{"compound": "Ca4Zn2N", "space_group": "I41/amd", "method": "r2SCAN meta-GGA", "electron occupation of the 3d subshell per zinc atom": 10, "centre of gravity of the occupied Zn 3d states with respect to the Fermi energy [eV]": -6.99, "electron occupation of the 2p subshell per nitrogen atom": 5.0, "centre of gravity of the occupied N 2p states with respect to the Fermi energy [eV]": -2.52}
{"compound": "Bi6MgO8(SO4)2", "space_group": "C2", "method": "r2SCAN meta-GGA", "principal component of the electric field gradient at the magnesium site [×10²¹ V/m²]": -4.40, "η of the EFG at Mg": 0.10, "Mg quadrupolar coupling magnitude [MHz]": 21.2, "highest zero-field quadrupole resonance frequency of the Mg nuclei [MHz]": 6.33, "principal component of the electric field gradient at the sulfur site [×10²¹ V/m²]": -2.34, "η of the EFG at S": 0.51}